[rigid-ion Morse (force field)] orthorhombic TiSi₂O₆ [C222], (001) biaxial strain, ε_∥ = +2%, ε_⊥ = 0: energy relative to the unstrained cell = 9.274 meV/atom, mean in-plane stress, positive in tension = 4.634 GPa
[DFT (PBEsol)] cubic silver selenide (Ag₂Se) [Fm3̄m], under biaxial strain of +2.4% in the (001) plane: energy relative to the unstrained cell = 1.678 meV/atom, mean in-plane stress, positive in tension = 0.669 GPa
[HSEsol] NiIBr, isolated sheet, both in-plane lattice constants changed by +4%: largest spin moment on one atom = 1.515 μB
[DFT (PBE)] rhombohedral BiLi₂PO₆ [R3]: mean electron effective mass = 0.55 m_e
[PET-OMat-S (machine-learned potential)] CdHg2Zn3O6 [Cm], +3% biaxial strain in the (100) plane: volume = 15.3 Å³/atom
[HSE06 hybrid DFT] trigonal tin platinum sulfide (SnPtS₄) [P3̄m1], under biaxial strain of -1% in the (0001) plane: calculated smallest direct gap = 2.178 eV
[HSEsol] orthorhombic barium strontium titanium oxide (BaSrTi₂O₆) [Amm2], at the lattice parameters of BaSrZr₂O₆: calculated band gap = 3.95 eV; vs experimental value: Ba0.5Sr0.5TiO3 (alloy, Pm-3m): optical gap 3.96 eV (film)
[SevenNet-0 (machine-learned potential)] tetragonal titanium vanadium oxide (TiVO₄) [I4₁md]: volume = 10.6 Å³/atom
[DFT (PBEsol)] 8H-ZnS [P63mc], -2% biaxial strain in the (0001) plane: strain normal to the (0001) plane = 1.327 %
[r2SCAN meta-GGA] tetragonal lead hafnium tin oxide (Pb₂HfSnO₆) [P4mm], P4mm configuration, 67% heteroatomic pairs: energy relative to the I4mm order = 5.736 meV/atom
[SevenNet-0 (machine-learned potential)] monoclinic gallium indium nitride (Ga₂InN₃) [C2/m]: formation energy = 0.07 eV/atom
[DFT-LDA] monoclinic Co-Pt-Ni compound Co₅Pt₃Ni₂ [P2/m] (remark: doubtful): formation energy = -0.01 eV/atom
[PW91] orthorhombic strontium calcium titanium oxide (SrCaTi₂O₆) [Cmcm], under biaxial strain of +1% in the (001) plane (remark: doubtful): hole mass (harmonic mean over directions) = 1.764 m_e
[DFT-LDA] TaVN2 [P-6], at 3 GPa: volume = 9.9 Å³/atom
[DFT (PBE)] AuNi9In2 [Cmmm], at 6 GPa: net magnetic moment = 0.23 μB/atom
[rev-vdW-DF2] monoclinic cesium aluminum gallium sulfide (Cs₂AlGaS₄) [C2], under biaxial strain of -1.2% in the (001) plane: mean electron effective mass = 0.37 m_e